Computed values

lithium indium oxide (C2/m, #12), V_{O} by r2SCAN, against HSE06's band edges => oxygen vacancy donor level below the conduction band minimum 0.79 eV, distance of the deepest charge transition level from the closer band edge 0.80 eV
La5Y3O12 (P1), O vacancy by r2SCAN, against HSE06's band edges => oxygen vacancy donor level below the conduction band minimum 1.12 eV, distance of the deepest charge transition level from the closer band edge 2.34 eV
barium zincate (P3121, #152), V_{O} by r2SCAN, against HSE06's band edges => oxygen vacancy donor level below the conduction band minimum 1.54 eV, distance of the deepest charge transition level from the closer band edge 1.95 eV
Zr3HfSr2Ba2O12 (P21/c, #14), V_{O} by r2SCAN, against HSE06's band edges => oxygen vacancy donor level below the conduction band minimum 0.63 eV